When the Ge_{Sb} defect in tetragonal MnFrSb (space group P4/nmm, tetragonal) (1/8 substitution) is calculated with PBEsol (remark: doubtful: the moment doesn't fit the electron count, so bands are partly filled on this k-mesh), the net spin magnetic moment per cell is 0.739 μB and the largest single-site spin moment (m_max) is 3.827 μB.

When Pt substituting for Mg in MgO2 (space group Pa-3) (25% Pt) is calculated with TASK, the net spin magnetic moment per cell is 2.015 μB and the largest single-site spin moment (m_max) is 0.325 μB.

We ran r2SCAN+rVV10 on the In_{Sn} defect in orthorhombic SnGeSi10 (space group Pmm2, orthorhombic) (1/4 substitution) (remark: doubtful) and found that its net spin magnetic moment per cell is 0.259 μB and its largest single-site spin moment (m_max) is 0.028 μB.

We ran r2SCAN on the Cl_{O} defect in monoclinic BaRb2O2 (space group C2/m, monoclinic) (1/14 substitution) (remark: doubtful) and found that its net spin magnetic moment per cell is 0.000 μB and its largest single-site spin moment (m_max) is 0.002 μB.

We ran r2SCAN+D3(BJ) on P substituting for O (4-fold site) in Ba2BiTaO6 (space group C2/m) (1 in 18) and found that its net spin magnetic moment per cell is 1 μB and its largest single-site spin moment (m_max) is 0.557 μB.

We ran optB88-vdW on the neutral Al_{i} defect in rhombohedral Al7P2As3Sb2 (space group R3m, rhombohedral) (supercell size: 56 atoms) (remark: doubtful) and found that its net spin magnetic moment per cell is 0.334 μB and its largest single-site spin moment (m_max) is 0.035 μB.

When the neutral Ge_{Cu} defect in tetragonal CuCoCaGe2 (space group I-4m2, tetragonal) (supercell size: 25 atoms) is calculated with r2SCAN (remark: doubtful), the net spin magnetic moment per cell is 6.852 μB.

We ran PBEsol on Bi substituting for Sn in Ba2ZrSnO6 (space group Fm-3m) (1 in 4) (remark: doubtful) and found that its net spin magnetic moment per cell is 0.407 μB and its largest single-site spin moment (m_max) is 0.073 μB.

We ran PBEsol on the Si_{Sb} defect (site 1 of 2) in orthorhombic Ba3Sb2O (space group Pbam, orthorhombic) (1/16 substitution) (remark: doubtful) and found that its net spin magnetic moment per cell is 0.481 μB and its largest single-site spin moment (m_max) is 0.112 μB.

We ran r2SCAN+rVV10 on trigonal Mn3Ag3Na3Te5S (space group P31m, trigonal) (middle dopant pair) (remark: not the ground state) and found that its net spin magnetic moment per cell is 30 μB and its largest single-site spin moment (m_max) is 4.484 μB.

When the Tl_{Pb} defect (site 1 of 2) in orthorhombic lead(II,IV) oxide (space group Pbam, orthorhombic) (with 16.7% thallium) is calculated with HSE06 (remark: doubtful), the net spin magnetic moment per cell is 0.000 μB and the largest single-site spin moment (m_max) is 0.000 μB.

We ran TASK on the Sn_{V} defect (4-fold site) in trigonal potassium pentavanadate (space group P31m, trigonal) (1/10 substitution) and found that its net spin magnetic moment per cell is 1 μB and its largest single-site spin moment (m_max) is 0.186 μB.

When the Si_{P} defect in a sheet of RhPCl2 (1/9 substitution) is calculated with MS1, the net spin magnetic moment per cell is 1 μB and the largest single-site spin moment (m_max) is 0.201 μB.

When the neutral Li_{i} defect in trigonal InHgTlCl6 (space group P312, trigonal) (supercell size: 27 atoms) is calculated with PBEsol (remark: doubtful: the moment doesn't fit the electron count, so bands are partly filled on this k-mesh), the net spin magnetic moment per cell is 0.750 μB and the largest single-site spin moment (m_max) is 0.083 μB.

We ran r2SCAN on the Al_{Fe} defect (site 1 of 2) in monoclinic Fe2Cs6O5 (space group Cm, monoclinic) (1/4 substitution) and found that its net spin magnetic moment per cell is 3 μB and its largest single-site spin moment (m_max) is 3.195 μB.

We ran LDA on Bi substituting for S (site 2 of 3) in HgZn3S4 (space group Pmn21) (1 in 16) and found that its net spin magnetic moment per cell is 0.919 μB and its largest single-site spin moment (m_max) is 0.364 μB.

We ran rVV10 on the Sc_{W} defect in 2H-tungsten ditelluride (1/8 substitution) (remark: doubtful) and found that its net spin magnetic moment per cell is 0.352 μB and its largest single-site spin moment (m_max) is 0.073 μB.

When the neutral Ta_{Mo} defect (next to 6 Se) in trigonal ordered TaMoSe2.5Te1.5 (space group P3m1, trigonal) (supercell size: 36 atoms) is calculated with r2SCAN+rVV10 (remark: doubtful), the net spin magnetic moment per cell is 4.825 μB.

We ran optB88-vdW on Ta substituting for Ti in ZrTiSi2O8 (space group Cm) (1 in 4) (remark: doubtful: the moment doesn't fit the electron count, so bands are partly filled on this k-mesh) and found that its net spin magnetic moment per cell is 0.797 μB and its largest single-site spin moment (m_max) is 0.533 μB.

We ran r2SCAN+rVV10 on a neutral Bi vacancy in a sheet of Bi2Sb2S3Te3 (20-atom cell) (remark: doubtful) and found that its net spin magnetic moment per cell is 0.334 μB and its largest single-site spin moment (m_max) is 0.038 μB.

We ran r2SCAN+D3(BJ) on the neutral v_{Ga} defect in trigonal Ga2Mg2S5 (space group P-3m1, trigonal) (supercell size: 36 atoms) and found that its net spin magnetic moment per cell is 3 μB.

We ran LDA on the Bi_{Se} defect (site 2 of 2) in trigonal Pb3SSeTe (space group P3m1, trigonal) (1/6 substitution) (remark: doubtful) and found that its net spin magnetic moment per cell is 0.246 μB and its largest single-site spin moment (m_max) is 0.060 μB.

When the neutral v_{Bi} defect in tetragonal Bi2Mn2Ra (space group I4/mmm, tetragonal) (supercell size: 25 atoms) is calculated with PBEsol (remark: doubtful: a missing or small moment may come from starting with too little spin, or none), the net spin magnetic moment per cell is 0.000 μB.

When Fe substituting for Zn in chalcopyrite ZnGeAs2 (space group I-42d) (1 in 8) is calculated with r2SCAN, the net spin magnetic moment per cell is 4 μB and the largest single-site spin moment (m_max) is 3.248 μB.

When NaMg7C12 (space group C2/m) (close pair) is calculated with r2SCAN (remark: doubtful), the net spin magnetic moment per cell is 2 μB and the defect pairing energy (negative when pairing is favourable) is -0.092 eV.

We ran HSE06 on the neutral Pb_{Se} defect (site 2 of 2) in orthorhombic ordered PbS0.25Se0.75 (space group Imm2, orthorhombic) (supercell size: 32 atoms) (remark: doubtful) and found that its net spin magnetic moment per cell is 0.250 μB and its largest single-site spin moment (m_max) is 0.060 μB.

When the Br_{Te} defect in orthorhombic TlMgKSiTe4 (space group I222, orthorhombic) (1/16 substitution) is calculated with TASK, the net spin magnetic moment per cell is 1 μB and the largest single-site spin moment (m_max) is 0.288 μB.

We ran LDA on the Ge_{O} defect (site 2 of 5) in β-magnesium molybdate (space group C2/m, monoclinic) (1/32 substitution) and found that its net spin magnetic moment per cell is 2 μB and its largest single-site spin moment (m_max) is 0.863 μB.

We ran r2SCAN on the neutral Cu_{i} defect in cubic barium hexafluorostannate (space group Fm-3m, cubic) (supercell size: 32 atoms) and found that its net spin magnetic moment per cell is 1 μB and its largest single-site spin moment (m_max) is 0.313 μB.

When Zn substituting for Al (site 2 of 2) in ScAl2B3N6 (space group Cm) (1 in 6) is calculated with r2SCAN+rVV10, the net spin magnetic moment per cell is 1 μB and the largest single-site spin moment (m_max) is 0.167 μB.

When the Br_{Cl} defect in orthorhombic CrFCl2 (space group Immm, orthorhombic) (1/16 substitution) is calculated with r2SCAN+rVV10, the net spin magnetic moment per cell is 0.000 μB and the largest single-site spin moment (m_max) is 2.527 μB.

We ran LDA (VWN) on the neutral v_{Ca} defect in cubic CoCaNaH6 (space group F-43m, cubic) (supercell size: 36 atoms) and found that its net spin magnetic moment per cell is 2 μB and its largest single-site spin moment (m_max) is 0.519 μB.